crystal & space group & case & method & result \\
\hline
MnPtCu2 & I4/mmm & +1.5% uniaxial strain along [110] & PET-OMat-S (machine-learned potential) & energy relative to the unstrained structure 1.469 meV atom⁻¹; σ (uniaxial, tension positive) 2.316 GPa \\
cubic Cr2Ru & Fd-3m, No. 227 & - & HSE12s & electronic DOS in a window of about ±0.4 eV centered on the Fermi energy 0.674 states/eV per atom \\
orthorhombic Ca2CdCuGa6 & C222, No. 21 & - & HISS & electronic DOS in a window of about ±0.4 eV centered on the Fermi energy 0.202 states/eV per atom; max. Γ phonon freq. (computed cell) 250.9 cm^-1 \\
monoclinic InAl2Te3 & C2/m, No. 12 & - & r²SCAN+D4 & ΔEf -0.45 eV atom⁻¹ \\